| crystal | space group | case | method | ⁶⁷Zn quadrupolar coupling constant C$_Q$ [MHz] | Voronoi atomic spin population ρ [electrons] |
|---|---|---|---|---|---|
| wurtzite ZnO | P63mc | Tc on Zn's site, charge +1, spin 2, about Cs symmetry, nucleus: Zn with 4 O at 1.95 to 2.01 Å, 3.06 Å from the atom with the most spin | r2SCAN on HSE06 geometries | 17.0 | 0.007 |